a tetragonal Rh2YSi2(104) slab in I4/mmm, tetragonal was studied in r²SCAN, where its E_surf equals 1.8 J/m^2. monoclinic AlAgTeS in Cc, monoclinic was studied in r²SCAN, where its mean atomic volume equals 26 Å^3/atom.